Calculated properties

a-InGaZnO4 with an OH site density of 6.9 sites/nm², reaction MoO2Cl2 → MoO2Cl* + Cl* at a full inhibitor layer of butanethiol (bound by BuSH + OH* → C4H9S* + H2O; 5.2 per nm²), lateral cell area: 1.16 nm²
functional: r2SCAN+rVV10
remark: not checked against measurements; one patch of a glass that a learned potential made; the slab has a lower form
E(adsorbed products) − E(separated reactants): 0.01 eV